Computed values

With RPBE, we obtain for Os_1 on Rh(110) (remark: the same calculation in r2SCAN+rVV10 missed its lab check on metal adatoms; functionals disagree on its spin) an adatom adsorption energy, E_ads = E(slab+atom) − E(slab) − E(atom) of -5.834 eV.
With GGA-PBEsol, we obtain for the band of the scissor of SiH2 bonded to Ge and Si (one mode per cell) at the reacting site after the step Si2H6(g) → Si2H5* + H* (at two bonded surface atoms (bare Si and bare Ge)) on otherwise H-covered Si(110) (1.3 nm² cell) (remark: not checked against measurements; the product may have lower forms) an integrated IR absorption intensity per cell, polarised along the surface normal of 6.2 km/mol.
With RPBE on r2SCAN geometries, we obtain for Ru on C's site in HfC in Fm-3m (remark: not checked against measurements) a dissolution energy of Ru with bulk Ru and diamond as reference states of 6.60 eV.
With HSE, we obtain for a pair made of C at the O position and Ta at the Hf position in o-HfO2 in Pca21, orthorhombic (most stable geometry for each charge state) (remark: not checked against measurements) a relaxation volume for q = +3, EF at the VBM of 4.5 Å3, a relaxation volume of the defect with charge +3, electron chemical potential at the CBM of 8.7 Å3, a dΔE_f/dε for (001) in-plane biaxial strain (positive in tension), q = +3, εF = 0 at the VBM of -97 meV/% and a strain sensitivity of the charged-state formation energy at the VBM, q = +3, uniaxial tensile stress along [100], signed per unit tensile strain of -52 meV/%.
Calculations on rock salt-type AlN:Mg,Hf (12.5% Mg, 12.5% Hf, relative to all cations) (0 GPa, Al36Mg6Hf6N48 quasirandom supercell, single configuration) with LDA (remark: the same calculation in r2SCAN+rVV10 missed its lab check) yield an energy relative to the wurtzite phase of 51.2 meV per formula unit.
With r2SCAN+rVV10, we obtain for a 4-atom Rh cluster on α-cristobalite SiO2(101) with 4.9 NH2 per nm² (lowest flat-lying form) (remark: may include a change of the surface itself; the surface is metastable, as it has a lower form; the flat form isn't level) a minimum Rh–Rh distance within the cluster of 2.35 Å, a d_min(N_surf) of 2.03 Å, a Bader charge transfer from the cluster to the support (positive when the cluster loses electrons) of -0.22 e, a net spin magnetization of the cluster by Hirshfeld partitioning of 2.0 μ_B and an adhesion energy relative to the free cluster frozen in its supported geometry (positive = bound) of 2.62 eV.
With rev-vdW-DF2, we obtain for an ordered monolayer of the alcohol C12H26O (R-OH → RO* + H*, R = dodecyl, H* on a surface anion) on clean (001) surface of monoclinic ZrO2 (surface density 2.48 molecules per nm², 2 in each cell) (remark: this kind of calculation missed its lab check; such changes were mostly too negative; the surface may rebuild to a lower form; includes a rearrangement of the surface) a Φ_coated − Φ_uncoated (step in E_vac at zero band bending) of -0.85 eV.
Calculations on the aqueous half-reaction [Co(C10H12N2O8)]⁻ + H2O + e⁻ ⇌ [Co(C10H12N2O8)(H2O)]²⁻ (ligand, in any protonation state: ethylenediaminetetraacetate) with r2SCAN-D4/SMD//B3LYP-D4 with no outer waters and a literature proton hydration energy (remark: the same calculation in ωB97M-V/SMD missed its lab check; the method's mean absolute error on like measurements is 0.26 V) yield a standard reduction potential vs. SHE of -0.63 V.
Calculations on the second transition state in the aqueous cleavage of the Si-Ge bond of Si(GeH3)(OH)2-GeH3 (a cluster model of SiGe) by water (3 further explicit waters, in pure water, associative path; at this point: Si-Ge breaks and H transfer) with ωB97M-V/SMD//B3LYP-D4 yield a Si–Ge(leaving group) Wiberg bond index of 0.16, a q_IAO(central Si) of 1.49 e and an IAO-derived partial atomic charge on the Ge being displaced of -0.38 e.
With ωB97M-V/SMD//B3LYP-D4, we obtain for the oxidation of the In–N bond in the InN cluster model In(OH)2(H2O)-NH2 by Br2 in aqueous solution (3 extra explicit H2O, [etchant] = 1 M, multistep oxidation pathway) (remark: this method missed its lab check; includes the metal's uptake of water; the metal may hold too few waters) a Gibbs free energy of the product complex relative to the separated reactants at 25 °C of -66.2 kJ mol⁻¹.
Calculations on a free-standing 2.39 nm thick (110) film of ScAl in Pm-3m (10 atomic layers, 300 K, current along [001]) with r²SCAN (remark: not checked against measurements) yield a Sharvin conductance per unit width with EF shifted by -0.2 eV of 11.7 G₀/nm, a Sharvin conductance per unit width with EF shifted by -0.1 eV of 11.1 G₀/nm, a Sharvin conductance per unit width with EF shifted by +0.1 eV of 12.1 G₀/nm and a Sharvin conductance per unit width with EF shifted by +0.2 eV of 12.3 G₀/nm.
With r2SCAN on HSE06 geometries, we obtain for a pair made of Ge at the Al position and Ge at the Al position in AlN (charge +1, spin 1/2, about Cs symmetry, nucleus: N with 3 Al at 1.90 to 1.91 Å and 1 Ge at 1.94 Å, 1.94 Å from the atom with the most spin, mean of 2 alike) (remark: this charge is never the stable one; in a test radical the isotropic part was over 25% off the all-electron value) an isotropic hyperfine parameter A_iso of ¹⁴N of 38.3 MHz and a nitrogen-14 anisotropic hyperfine parameter (A∥ − a)/2 of 2.96 MHz.